Simulation summary

| crystal | symmetry | case | functional | remark | result |
|---|---|---|---|---|---|
| monoclinic MnV5B8 | C2, no. 5 | -1.5% biaxial strain parallel to (100) | rVV10 | - | average DOS within approximately ±0.4 eV of the Fermi level 0.489 states/eV per atom |
| monoclinic Pd2Al | C2/m, no. 12 | - | DFT (r2SCAN) | - | Debye temperature from elastic constants 338.5 K |
| tetragonal ordered PtS0.5Se0.5 | P-4m2, no. 115 | - | SevenNet-0 (machine-learned potential) | - | mean atomic volume 21 A^3/atom |
| monoclinic PdSnTeSe3 | P21, no. 4 | uniaxial [010] strain of +2% | DFT (r2SCAN) | - | mean atomic volume 27 A^3/atom |
| trigonal SnPbMg2Se2Te2 | P3m1, no. 156 | -1% biaxial strain parallel to (0001) | hybrid DFT (HSE06) | - | photon energy at which the absorption coefficient reaches 10 μm⁻¹ 2.657 eV; R(589 nm) 27.47 %; refractive index n (λ = 589 nm) 3.202; k at 589 nm 0.037; refractive index n (λ = 193 nm) 1.524; k at 193 nm 1.657 |
| skippenite (Bi2Se2Te) | R-3m, no. 166 | - | DFT (LDA) | - | median of the optical transition energies 2.135 eV |
| tetragonal Al4SnGeTe2 | I-4, no. 82 | uniaxial strain ∥ [110]: +2.4%, transverse dimensions constant | MACE-MPA-0 (machine-learned potential) | - | E_strain 3.940 meV atom⁻¹; uniaxial tensile stress (negative in compression) 1.774 GPa |
| rhombohedral ZnPb4S4Se | R3m, no. 160 | - | hybrid DFT (HSE06) | - | mean atomic volume 25 A^3/atom |
| monoclinic CoPdPt6Ge4 | Pm, no. 6 | - | optPBE-vdW | - | mean atomic volume 16 A^3/atom |
| monoclinic Hf4ZrTiN4O6 | Cm, no. 8 | under 4 GPa | DFT (r2SCAN) | - | median of the optical transition energies 7.323 eV |
| trigonal Mg5HgS4Te2 | P3m1, no. 156 | - | DFT (LDA) | - | m_h* (harmonic average over directions) 0.401 m₀ |
| PbHgSeTe | P3m1 | on the lattice of CdHgSeTe | DFT-PBEsol | - | average DOS within approximately ±0.4 eV of the Fermi level 0.328 states/eV per atom |
| tetragonal Y4O4IBr3 | I4mm, no. 107 | - | rev-vdW-DF2 | - | theoretical density 5.103 g cm⁻³; average distance from each atom to its closest neighbor 2.557 angstrom; unit-cell parameter a 5.448 angstrom; lattice constant c 17.24 angstrom; average distance from the Y site to its 4 nearest neighbors 2.229 angstrom |
| orthorhombic Rb2PbTe2 | Ibam, no. 72 | +0.75% biaxial strain parallel to (001) | DFT-PBEsol | - | m_h* (harmonic average over directions) 1.649 m₀; E_strain 0.410 meV atom⁻¹; mean in-plane normal stress in the tension-positive convention 0.202 GPa |
| TiVInC | P63mc | - | DFT-PBEsol | - | mean atomic volume 14 A^3/atom |
| Mg4ZnS4Se | P1 | - | DFT (r2SCAN) | - | mean atomic volume 23 A^3/atom |
| Ni5GeAs | P4/mmm | - | DFT (LDA) | doubtful: it includes the strain energy of another functional's geometry | E_form -0.3 eV per atom |
| tetragonal CaAuGa6 | P4/mmm, no. 123 | +1.5% biaxial strain parallel to (001) | DFT (r2SCAN) | - | mean atomic volume 20 A^3/atom |
| triclinic BeAg2GeTe3S | P1, no. 1 | - | r²SCANh | - | photon energy at which the absorption coefficient reaches 10 μm⁻¹ 2.038 eV; R(589 nm) 38.47 %; refractive index n (λ = 589 nm) 4.132; k at 589 nm 0.724; refractive index n (λ = 193 nm) 2.085; k at 193 nm 2.042 |
| cubic Co2AlSi | Fm-3m, no. 225 | spin-unpolarized | rVV10 | - | mean atomic volume 11 A^3/atom |
| Au3Ni4In2 | C2/m | -1% biaxial strain in the (001) plane | DFT-PBEsol | - | average DOS within approximately ±0.2 eV of the Fermi level 0.483 states/eV per atom; E_strain 2.309 meV atom⁻¹; mean in-plane normal stress in the tension-positive convention -2.659 GPa |
| tetragonal Be2Cd3SSe4 | I-4m2, no. 119 | - | DFT-PBEsol | - | mean atomic volume 23 A^3/atom |
| monoclinic SeBr3 | Cm, no. 8 | in the TeBr3 lattice | PBEsol+D3 | - | theoretical band gap 1.4 eV |
| monoclinic SnTiBr6 | C2/m, no. 12 | - | DFT (LDA) | - | mean atomic volume 28 A^3/atom |
| Co3GaC | Pm-3m | - | MACE-MPA-0 (machine-learned potential) | - | Hill-averaged shear modulus G_H 91.82 GPa; Young's modulus (Voigt–Reuss–Hill average) 240.4 GPa; second-order elastic constant C11 389.8 GPa; second-order elastic constant C12 119.9 GPa; second-order elastic constant C44 70.64 GPa; Voigt-Reuss-Hill Poisson ratio ν_VRH 0.309 |
| cubic Ni4AgSe8 | F-43m, no. 216 | uniaxial [111] strain of +2.4% | DFT (r2SCAN) | - | mean atomic volume 20 A^3/atom |
| L12 Fe3Pt | Pm-3m, no. 221 | uniaxial [110] strain of +3% | PBEsol+DMFT | - | long-time d-shell moment in the paramagnet (maximum over sites) 2.329 μB; maximum short-time (τ = 0) d-shell moment 2.662 μB |
| Al4Si2SeS | Aem2 | - | HLE16 | - | m_e* 0.26 m₀ |
| monoclinic ReMo2PtTe8 | P2/m, no. 10 | - | optB88-vdW | - | E_form 0.1 eV per atom |
| TlInF2 | Amm2 | - | DFT-PBEsol | - | mean atomic volume 21 A^3/atom |
| monoclinic HfSn3O8 | C2/m, no. 12 | - | DFT-PBEsol | - | E_form -2.2 eV per atom |
| Mg2WO5 | Cmcm | - | PET-OMat-S (machine-learned potential) | - | bulk elastic modulus 122 GPa |